First-principles data

YInN2 [I41/amd] / MACE-MPA-0 (machine-learned potential) / formation energy from the elements: -0.7 eV atom⁻¹